1. amorphous InGaZnO4 of low density (5.24 g/cm³), O atom (bonded to 2 In and 1 Zn; 3.00 Å from the defect) at interstitial H (charge -1; as H on metal; nearest metals Ga at 1.6 Å, Zn at 1.8 Å, Ga at 3.0 Å, Zn at 3.2 Å and Ga at 3.3 Å): r²SCAN (remark: such values missed their lab check; a learned potential made the glass; usually not the lowest form at this charge) quadrupole coupling C_Q of ¹⁷O 5.75 MHz, field-gradient asymmetry η 0.15